| Formula | Symmetry | Case | Method | Remark | Result |
|---|---|---|---|---|---|
| Sr2PAt | R-3m | S substituting for P, 1 in 7 | mBEEF | doubtful: it includes the strain energy of another functional's geometry | substitution energy -0.77 eV |
| La$_{2}$OS$_{2}$ | - | film with its surfaces parallel to the (010) planes, ca. 8 Å thick, in the ordered crystal's own setting, outermost S sites occupied by Te | HSE | - | ionization potential (IP) 4.73 eV |
| FeNi$_{5}$(110) surface | P4/mmm | 3.5 Å thick | HSE | - | theoretical E$_{g}$ 0.00 eV |
| N$_{4}$Ti$_{6}$VZr | Amm2 | neutral titanium vacancy defect (site 2 of 3), 24-atom cell, chemical potentials of the pure elements | AM05 | doubtful: it includes the strain energy of another functional's geometry | formation energy 4.19 eV |
| Co$_{3}$Ni$_{6}$Pd(010) surface | P2$_{1}$/m | 7.0 Å thick | N12 | - | work function 4.52 eV |
| wurtzite-stannite Cu$_{2}$MgSe$_{4}$Si | - | silver incorporated on the silicon sublattice, substitution level 1/4 | r2SCAN+SOC | doubtful: it includes the strain energy of another functional's geometry | substitution energy 2.35 eV |
| GaMgZn(110) surface | C2/m | 11.1 Å thick | LDA | doubtful: it includes the strain energy of another functional's geometry | E$_{surf}$ 1.10 J/m² |
| PdSe$_{3}$Sn | C2/m | aluminum incorporated on the palladium sublattice, substitution level 1/6 | rVV10 | doubtful | substitution energy -0.28 eV |
| Ba$_{2}$PtZn$_{2}$ | C2/m | palladium incorporated on the platinum sublattice, substitution level 1/6 | LDA | - | DOS near E$_{F}$ (about ±0.4 eV) 0.610 states/eV per atom |
| La2CuIn7 | P4mm | neutral In vacancy (site 3 of 5), 30-atom cell | r²SCAN | - | DOS near E$_{F}$ (about ±0.4 eV) 0.368 states/eV per atom |
| Zr2Te | C2/m | (100) surface, 22.8 Å film | r2SCAN+D3(BJ) | - | DOS near E$_{F}$ (about ±0.2 eV) 0.838 states/eV per atom |
| H-phase AlCTi$_{2}$ | - | vanadium incorporated on the aluminum sublattice, substitution level 1/8 | GGA-PBEsol | - | DOS near E$_{F}$ (about ±0.4 eV) 0.536 states/eV per atom; DOS spin polarization near E$_{F}$ 6.30 %; total spin magnetic moment of the cell 2.437 Bohr magnetons; maximum spin magnetic moment on a single atom 1.563 Bohr magnetons |
| bismoclite (bismuthyl chloride) | - | neutral oxygen vacancy defect, 24 atoms/cell | r2SCAN+D3(BJ) | - | average outward displacement of the defect's nearest neighbors -0.025 Å; largest displacement magnitude among host-lattice atoms 0.292 Å |
| AsN$_{2}$SZr$_{4}$ | P$\bar{6}$m2 | - | PET-OMat-S (machine-learned potential) | without LO-TO splitting | highest Γ-point phonon frequency 479 1/cm |
| Cu3As2O8 | P-1 | Bi substituting for As, 1 in 4 | HSE | not the ground state | theoretical highest occupied to lowest unoccupied eigenvalue gap 2.604 eV; total spin magnetic moment of the cell 6 Bohr magnetons; maximum spin magnetic moment on a single atom 0.792 Bohr magnetons |
| As$_{2}$In$_{6}$PSb$_{3}$ | P3m1 | tellurium incorporated on the arsenic sublattice (site 2 of 2), substitution level 1/6 | HSE | - | theoretical highest occupied to lowest unoccupied eigenvalue gap 0.000 eV |
| AlMn$_{4}$Zn$_{3}$ | I4/mmm | - | SOGGA | - | net magnetic moment μ 1.44 μ_B/atom |
| La$_{5}$SbSi$_{2}$ | Fmmm | neutral antimony vacancy defect, 32-atom cell, chemical potentials of the pure elements | r²SCAN | doubtful: the cells may differ in a second way, such as a distortion that only some of them made, so their differences needn't come from the stated change | formation energy 4.19 eV |
| C$_{5}$Zr$_{6}$(110) surface | C2/m | 4.7 Å thick | HSE | doubtful: it includes the strain energy of another functional's geometry | E$_{surf}$ 2.69 J/m² |
| CuInMg$_{2}$Se$_{4}$ | Cm | neutral selenium vacancy defect (next to 1 In and 3 Mg), 32-atom cell, chemical potentials of the pure elements | LDA | doubtful: it includes the strain energy of another functional's geometry | formation energy 3.16 eV |
| LiAlH4 | I41/a | (001) surface, 7.8 Å film | GGA-PBEsol | - | electron affinity χ 2.40 eV |
| MnNaO$_{6}$Si$_{2}$ clinopyroxene(110) surface | - | 12.6 Å thick | r²SCAN | - | ionization potential (IP) 5.66 eV |
| Au$_{3}$CuGa$_{4}$Sr$_{2}$ | C222 | neutral native copper interstitial, 30 atoms/cell | r²SCAN | - | largest displacement magnitude among host-lattice atoms 0.421 Å |
| NbTa$_{4}$W(110) surface | P4/mmm | 4.6 Å thick | HISS+SOC | - | work function 4.80 eV |